- NbO<sub>4</sub>Ta (Cmmm), 2 GPa: PBE average DOS within approximately ±0.2 eV of the Fermi level 0.496 states/eV per atom
- GaNW<sub>3</sub> (Pm-3m), uniaxial strain ∥ [001]: -3.6%: r²SCAN+rVV10 average DOS within approximately ±0.2 eV of the Fermi level 0.434 states/eV per atom
- LiPd<sub>2</sub>Sn (Fm-3m): SevenNet-l3i5 (machine-learned potential) formation energy per atom -0.65 eV per atom
- Al4B4Sb5As3 (P3m1): LDA formation energy per atom 0.15 eV per atom
- Ag<sub>3</sub>Au (Cmmm), lattice parameters set to Ag<sub>3</sub>In values: PBEsol (remark: doubtful) average Fermi velocity 12.81 10⁵ m/s
- lanthanum lutetium oxide (R-3c): LDA hole effective mass m<sub>h</sub>* harmonically averaged over directions 0.915 mₑ
- Ga<sub>3</sub>PSb<sub>2</sub> (Imm2): PBEsol (remark: without LO-TO splitting) maximum zone-center phonon frequency (no LO-TO splitting) 346 cm-1
- HfSSe (C2/m), +3.6% shear strain between [010] and [100]: rev-vdW-DF2 frequency of the lowest Γ-point optical mode (negative values denote imaginary frequencies) 56.44 cm-1
- Co<sub>3</sub>Fe<sub>5</sub>Mn<sub>2</sub> (P4/mmm): LDA formation energy per atom 0.08 eV per atom
- L12 Mg<sub>3</sub>Sn: PET-MAD-S 1.6 (machine-learned potential) bulk modulus K 45 GPa
- La3CoO6 (Cmc21): PBE+U length of lattice vector a 9.461 Å, length of lattice vector b 11.87 Å, unit-cell parameter c 5.698 Å
- AlBP<sub>2</sub> (P-6m2): rVV10 mean atomic volume 21.4 Å³/atom